DFT results

According to DFT (r2SCAN), trigonal BiPo [P-3m1, No. 164] has a localized surface plasmon resonance quality factor −ε_1/ε_2 at 250 nm of 1.36, a reflectivity R(λ = 250 nm) of 57 %, a visible light transmission (VLT) at 10 nm film thickness of 8 % and a reflectance contrast between polarisations at 250 nm of 17 points.